DFT results

barium strontium oxide (BaSrO2) (P4/mmm) | HSE | K0: 82 GPa
intermetallic Sc2PdZn (Fm-3m) | rev-vdW-DF2 | K0: 98 GPa
COSe (R3m) | HSE06+D3 | K0: 4 GPa
calcium silver silicide (CaAg6Si2) (P4/mmm) | r²SCAN | K0: 91 GPa
intermetallic Sr4Hg3Ga (Pmm2) | PET-MAD-S 1.6 (machine-learned potential) | K0: 30 GPa
FePtNi4 (Cmmm) | SevenNet-0 (machine-learned potential) | K0: 194 GPa
silver titanium sulfide (Ag2TiS3) (Cc) | PET-OMat-S (machine-learned potential) | K0: 52 GPa
intermetallic Pt7Sn (Fm-3m) | GFN1-xTB (tight binding) | K0: 205 GPa
intermetallic Nb2MoIr (Fm-3m) | r²SCAN | K0: 250 GPa
B2 ruthenium monosilicide | GGA-PBEsol | K0: 276 GPa
intermetallic Zr8Ru3Zn (P4/mmm) | MACE-MPA-0 (machine-learned potential) | K0: 142 GPa
Hf6AlGaN (F-43m) | PET-OMat-S (machine-learned potential) | K0: 132 GPa